[rev-vdW-DF2//r²SCAN+rVV10] clean Ru(0001), reaction Hf(NMe2)4 → C8H23HfN4* + H* (by C-H scission; Hf(NMe2)4 = tetrakis(dimethylamido)hafnium) at a full inhibitor layer of (diethylamino)trimethylsilane (bound by SiMe3(NEt2) → SiC7H18N* + ½ H2; 1.9 per nm²), less one molecule per cell,, 1.57 nm² supercell (remark: not checked against measurements): adsorbed-product state energy with respect to the isolated reactants = -3.29 eV
[rev-vdW-DF2//r²SCAN+rVV10] clean TiN(100) surface, reaction Ru(tmm)(CO)3 → Ru(tmm)(CO)2* + CO* (Ru(tmm)(CO)3 = tricarbonyl(trimethylenemethane)ruthenium) at a full inhibitor layer of 1,2-ethanedithiol (bound by ethanedithiol → C2H5S2* + ½ H2; 3.4 per nm²), 1.78 nm² supercell (remark: not checked against measurements; the reference layer relaxed to a lower form): adsorbed-product state energy with respect to the isolated reactants = 0.40 eV
[HSE06-D3(BJ)//r²SCAN+rVV10] amorphous SiO₂ with 4.1 OH/nm², reaction O-H* + Ta(NtBu)(NMe2)3 → O-Ta(NtBu)(NMe2)2* + HNMe2 (Ta(NtBu)(NMe2)3 = (tert-butylimido)tris(dimethylamido)tantalum) at a full inhibitor layer of (dimethylamino)trimethylsilane (bound by SiMe3(NMe2) + H* → SiC3H9* + C2H7N; 2.8 per nm²), less one molecule per cell,, 1.45 nm² supercell (remark: not checked against measurements; one patch of a glass that a learned potential made; the slab has a lower form): adsorbed-product state energy with respect to the isolated reactants = -1.59 eV, ΔE_rxn (separated reactants → separated products) = -0.95 eV
[ωB97M-V//r²SCAN+rVV10] amorphous HfO2 with 6.7 OH per nm², reaction [C3H4F3S]* + HfCl4 → Cl* + [C3H4F3S]HfCl3 at a full inhibitor layer of CF3C2H4SH (bound by CF3C2H4SH + OH* → C3H4SF3* + H2O; 3.3 per nm²), less one molecule per cell,, 1.19 nm² cell (remark: not checked against measurements; one patch of a glass that a learned potential made): ΔE_rxn (separated reactants → separated products) = 0.72 eV
[rev-vdW-DF2//r²SCAN+rVV10] clean Cu(111), reaction Ru(EtCp)2 → C14H17Ru* + H* (by C-H scission; Ru(EtCp)2 = bis(ethylcyclopentadienyl)ruthenium) at a full inhibitor layer of 1-hexene (bound by BuCHCH2 → C6H11* + ½ H2; 2.7 per nm²), 1.48 nm² supercell (remark: not checked against measurements): adsorbed-product state energy with respect to the isolated reactants = 0.33 eV
[HSE06-D3(BJ)//r²SCAN+rVV10] native oxide of Co metal (wurtzite CoO(0001) model, 5.7 bridging OH groups per nm²), reaction [C4H9O3P]H* + Hf(NMe2)4 → [C4H9O3P]Hf(NMe2)3* + HNMe2 (Hf(NMe2)4 = tetrakis(dimethylamido)hafnium) at a full inhibitor layer of butylphosphonic acid (bound by BuPO3H2 → PC4H10O3* + H*; 2.8 per nm²), 1.40 nm² supercell (remark: not checked against measurements; a chelated product may be lower; a surface atom is drawn up, over an unknown barrier): adsorbed-product state energy with respect to the isolated reactants = -2.20 eV, ΔE_rxn (separated reactants → separated products) = -1.51 eV
[optB88-vdW//r²SCAN+rVV10] bare c-TaN(100) (distorted), reaction Hf(NMe2)4 → C8H23HfN4* + H* (by C-H scission, on the surface's metal atoms; Hf(NMe2)4 = tetrakis(dimethylamido)hafnium) at a full inhibitor layer of (dimethylamino)trimethylsilane (bound by SiMe3(NMe2) → SiC5H14N* + ½ H2; 1.9 per nm²), less one molecule per cell,, 1.54 nm² supercell (remark: not checked against measurements; its electronic state is in doubt; no path to this product was searched; the ideal slab's distortion is peculiar to this cell): adsorbed-product state energy with respect to the isolated reactants = -1.75 eV
[optB88-vdW//r²SCAN+rVV10] β-Si3N4(0001) with 6.0 Si-H and 6.0 NH per nm², reaction N-H* + HfCp(NMe2)3 → N-Hf(C5H5)(NMe2)2* + HNMe2 (HfCp(NMe2)3 = (cyclopentadienyl)tris(dimethylamido)hafnium), 1.50 nm² cell (remark: not checked against measurements; the gaseous product is hardly bound there): adsorbed-product state energy with respect to the isolated reactants = 0.30 eV
[optB88-vdW//r²SCAN+rVV10] clean Mo(110), reaction MoCl5 → MoCl4* + Cl* at a full inhibitor layer of FC6H4NH2 (bound by FC6H4NH2 → C6H5NF* + ½ H2; 2.6 per nm²), 1.54 nm² supercell (remark: not checked against measurements; other bonds change too; the inhibitors move aside, over an unknown barrier): adsorbed-product state energy with respect to the isolated reactants = -2.62 eV
[optB88-vdW//r²SCAN+rVV10] amorphous Al2O3 with 7.2 OH per nm², reaction Si3H8 → SiH(SiH3)2* + H* (with one of the surface's OH pulled off it and onto the Si in the product's settled form, so that the unit has no bond to the surface), 1.11 nm² cell (remark: not checked against measurements; a product has no bond to the surface, and might desorb; one patch of a glass that a learned potential made; the slab has a lower form): ΔE_rxn (separated reactants → adsorbed products, surface annealed) = -0.35 eV
[rev-vdW-DF2//r²SCAN+rVV10] amorphous MoO3 with 4.1 OH per nm² (a model of molybdenum's native oxide), reaction O-H* + Ru(EtCp)2 → O-Ru(EtCp)* + EtCpH (Ru(EtCp)2 = bis(ethylcyclopentadienyl)ruthenium) at a full inhibitor layer of ethanol (bound by EtOH + OH* → C2H5O* + H2O; 3.4 per nm²), less one molecule per cell,, 1.46 nm² cell (remark: not checked against measurements; one patch of a glass that a learned potential made): adsorbed-product state energy with respect to the isolated reactants = -0.72 eV
[HSE06-D3(BJ)//r²SCAN+rVV10] H-terminated Si₀.₅Ge₀.₅(100)-(2×1) (one H per dimer atom), reaction GeCl4 → GeCl3* + Cl* (opening one of the surface's Si-Ge bonds), 1.22 nm² supercell (remark: not checked against measurements; one random arrangement of the alloy; other bonds change too): adsorbed-product state energy with respect to the isolated reactants = 0.13 eV
[rev-vdW-DF2//r²SCAN+rVV10] clean W(110), reaction [C4H9S]* + MoCp2H2 → H* + [C4H9S]MoH(C5H5)2 (MoCp2H2 = bis(cyclopentadienyl)dihydridomolybdenum) at a full inhibitor layer of butanethiol (bound by BuSH → C4H9S* + ½ H2; 6.1 per nm²), less one molecule per cell,, 1.48 nm² supercell (remark: not checked against measurements; other bonds change too; the reference layer relaxed to a lower form): adsorbed-product state energy with respect to the isolated reactants = 1.62 eV, ΔE_rxn (separated reactants → separated products) = 1.64 eV
[HSE06-D3(BJ)//r²SCAN+rVV10] amorphous Ta2O5 with 4.7 OH per nm², carrying the product of O-H* + Ru(cymene)(chd) → O-Ru(cymene)(chd·H)*, reaction Ru(cymene)(chd·H)* + H2 → RuH(cymene)(chd·H)* + H* (with that H on an atom that held the fragment), 1.27 nm² cell (remark: not checked against measurements; a product has no bond to the surface, and might desorb; one patch of a glass that a learned potential made; other bonds change too; the slab has a lower form): adsorbed-product state energy with respect to the isolated reactants = -0.52 eV
[r²SCAN+rVV10] Si(110) slab with one H adsorbed on each Si atom of the top layer, reaction Si-H* + MoOCl4 → Si-Cl* + MoHOCl3, 1.25 nm² supercell (remark: not checked against measurements): ΔE_rxn (separated reactants → separated products) = -0.20 eV
[optB88-vdW//r²SCAN+rVV10] hydroxylated wurtzite ZnO(0001), with 5.6 bridging OH per nm², reaction MoO2Cl2 → MoO2Cl* + Cl* at a full inhibitor layer of (dimethylamino)trimethylsilane (bound by SiMe3(NMe2) + H* → SiC3H9* + C2H7N; 2.8 per nm²), 1.44 nm² cell (remark: not checked against measurements; a product has no bond to the surface, and might desorb; a surface atom is drawn up, over an unknown barrier; the polar slab has an unscreened field): adsorbed-product state energy with respect to the isolated reactants = -0.64 eV